Computed values

## IrPt (No. 141)
HSE06 results
density of states within about 0.2 eV of the Fermi energy: 0.758 states/eV per atom
⟨vF⟩: 6.083 10⁵ m/s

## L12 TiRh3, under +3.6% shear between [110] and [001]
r²SCAN results
density of states within about 0.2 eV of the Fermi energy: 0.872 states/eV per atom
⟨vF⟩: 4.201 10⁵ m/s
E(ε) − E(0): 9.989 meV atom⁻¹
σ_shear: 6.412 GPa

## MgFeRh4Al2 (No. 123)
r²SCAN results
density of states within about 0.2 eV of the Fermi energy: 0.173 states/eV per atom
spin polarization near EF: 1.46 %
Voigt–Reuss–Hill shear modulus: 110.2 GPa
Young's modulus (Voigt–Reuss–Hill average): 277.9 GPa
second-order elastic constant C11: 345.0 GPa
second-order elastic constant C12: 115.6 GPa

## Hf2SnO (Fdd2), at 6 GPa
vdW-DF2 results
density of states within about 0.2 eV of the Fermi energy: 0.281 states/eV per atom

## TaRu4Au (F-43m), on the lattice of TaFe4Au
r²SCAN results
density of states within about 0.2 eV of the Fermi energy: 1.077 states/eV per atom
Voigt–Reuss–Hill shear modulus: 124.7 GPa
Young's modulus (Voigt–Reuss–Hill average): 343.5 GPa
second-order elastic constant C11: 614.0 GPa
second-order elastic constant C12: 392.1 GPa
second-order elastic constant C44: 134.8 GPa

## ZrIr7 (No. 225), uniaxial strain ε = -2% along [110]
PBEsol results
density of states within about 0.2 eV of the Fermi energy: 0.717 states/eV per atom
E(ε) − E(0): 10.50 meV atom⁻¹
uniaxial tensile stress (negative in compression): -11.83 GPa

## Nb3Ni4 (I4/mmm), +1.5% biaxial strain in the (110) plane
vdW-DF-cx results
density of states within about 0.2 eV of the Fermi energy: 0.706 states/eV per atom

## Nb5S2 (No. 139)
optB88-vdW results
density of states within about 0.2 eV of the Fermi energy: 0.757 states/eV per atom

## Ta2NiAs (P21/m), +2% biaxial strain in the (100) plane
PBEsol results
density of states within about 0.2 eV of the Fermi energy: 0.545 states/eV per atom
E(ε) − E(0): 11.56 meV atom⁻¹
average in-plane stress (tensile positive): 6.184 GPa

## TiNi4Au (No. 216), external pressure of 10 GPa
r²SCAN results
density of states within about 0.2 eV of the Fermi energy: 0.584 states/eV per atom

## Mo3MnGa2C2 (No. 156)
r²SCAN results
density of states within about 0.2 eV of the Fermi energy: 0.519 states/eV per atom
spin polarization near EF: -3.59 %
largest single-site spin moment (m_max): 2.808 μB

## FeCoPtPd (No. 47), in the FeCoPtNi lattice
rMS-RPBEl results
density of states within about 0.2 eV of the Fermi energy: 0.414 states/eV per atom
⟨vF⟩: 5.503 10⁵ m/s
spin polarization near EF: -19.86 %
largest single-site spin moment (m_max): 3.034 μB

## iron monosilicide (FeSi) (No. 221)
revTPSS results
density of states within about 0.2 eV of the Fermi energy: 0.313 states/eV per atom
⟨vF⟩: 1.771 10⁵ m/s

## rock-salt zinc sulfide (No. 225), (001) biaxial strain, ε = -1.6%
r²SCAN+D3(BJ) results
density of states within about 0.2 eV of the Fermi energy: 0.085 states/eV per atom
E(ε) − E(0): 5.054 meV atom⁻¹
average in-plane stress (tensile positive): -3.047 GPa

## Zn6NAsBi2 (Fm-3m)
r²SCAN results
density of states within about 0.2 eV of the Fermi energy: 0.340 states/eV per atom

## Hf5RhRu4 (No. 123)
r²SCAN results
density of states within about 0.2 eV of the Fermi energy: 0.316 states/eV per atom

## Sn3S (Pmm2)
PBEsol+D3(BJ) results
remark: doubtful
density of states within about 0.2 eV of the Fermi energy: 0.408 states/eV per atom
⟨vF⟩: 6.788 10⁵ m/s

## PdCrTe4 (No. 10)
r²SCAN+rVV10 results
density of states within about 0.2 eV of the Fermi energy: 0.359 states/eV per atom
spin polarization near EF: 11.51 %
largest single-site spin moment (m_max): 3.152 μB

## InPtAu6 (I4/mmm)
HSE06 results
density of states within about 0.2 eV of the Fermi energy: 0.261 states/eV per atom

## PdAgSn6 (No. 148)
PBEsol results
density of states within about 0.2 eV of the Fermi energy: 0.431 states/eV per atom
Voigt–Reuss–Hill shear modulus: 12.65 GPa
Young's modulus (Voigt–Reuss–Hill average): 35.63 GPa
second-order elastic constant C11: 92.48 GPa
second-order elastic constant C12: 69.26 GPa
second-order elastic constant C13: 56.62 GPa

## MgLa2CrO6 (No. 148)
LDA results
density of states within about 0.2 eV of the Fermi energy: 0.509 states/eV per atom
spin polarization near EF: 100 %
largest single-site spin moment (m_max): 1.531 μB

## Pt7Pd2 (No. 189)
LDA results
density of states within about 0.2 eV of the Fermi energy: 1.877 states/eV per atom

## PtAgCuAl (No. 47), (001) biaxial strain, ε = +1.6%
WC results
density of states within about 0.2 eV of the Fermi energy: 0.372 states/eV per atom
⟨vF⟩: 7.076 10⁵ m/s

## dinickel boride (Ni2B) (No. 140)
SCAN results
density of states within about 0.2 eV of the Fermi energy: 0.573 states/eV per atom

## Ru4Ni5 (No. 139)
LDA results
density of states within about 0.2 eV of the Fermi energy: 1.501 states/eV per atom

## Rb2Sc2As2S (No. 139)
r²SCAN results
density of states within about 0.2 eV of the Fermi energy: 0.251 states/eV per atom

## YAuZn4 (No. 216), in the YRhZn4 lattice
r²SCAN+rVV10 results
density of states within about 0.2 eV of the Fermi energy: 0.523 states/eV per atom

## Eu2STe (No. 123), uniaxial strain ε = +3% along [100]
r²SCAN results
remark: doubtful: the average over energy may be far from the value at the Fermi level itself, and can even change the other way
density of states within about 0.2 eV of the Fermi energy: 1.769 states/eV per atom

## Nb4N5 (No. 87)
PBEsol results
density of states within about 0.2 eV of the Fermi energy: 0.208 states/eV per atom

## C40 tantalum disilicide
WC results
density of states within about 0.2 eV of the Fermi energy: 0.353 states/eV per atom

## CoCu7 (No. 10)
BEEF-vdW results
density of states within about 0.2 eV of the Fermi energy: 0.503 states/eV per atom
spin polarization near EF: -39.71 %
largest single-site spin moment (m_max): 1.355 μB

## GaBSb2 (No. 39)
rev-vdW-DF2 results
density of states within about 0.2 eV of the Fermi energy: 0.349 states/eV per atom